compound; space group; theory; reflectivity at 450 nm [%]; reflectivity at 550 nm [%]; reflectivity at 633 nm [%]; reflectivity at 650 nm [%]
Rh4IrPd; P4/mmm; r²SCAN; 78; 80; 82; 82
LiSnN; C2/m; r²SCAN+rVV10; 33; 30; 33; 34
BaNiCuZn; R3m; r²SCAN; 55; 56; 59; 59
ScMg2Pt9; P4/mmm; r²SCAN; 69; 59; 54; 55
full-Heusler Fe2VGa; -; r²SCAN; 59; 55; 51; 52
PdPtBi; C2/m; r²SCAN; 54; 59; 63; 64
SrNi5Ge3; Cmcm; r²SCAN; 51; 54; 60; 61
BaLa2Mg9; R-3m; r²SCAN; 62; 63; 68; 68
La2YNi4Ga2; C2/m; r²SCAN; 52; 55; 56; 56
MgPtIn2; Cmcm; r²SCAN; 57; 55; 56; 57
Pd4In3Sn; Im-3m; r²SCAN; 44; 63; 65; 66
ZrPd5Au2; Pbam; r²SCAN; 56; 56; 60; 61